Simulation summary

According to r2SCAN+D3(BJ), rhombohedral InGaNAs(11-20) surface [R3m] (d_slab = 9.3 Å) has a valence band maximum below the vacuum level of 4.80 eV.